CrPd in No. 123
functional: PET-OMat-S (machine-learned potential)
average volume per atom: 13 Å3/atom

C4H8N12S6 in No. 14
functional: rVV10
average volume per atom: 12 Å3/atom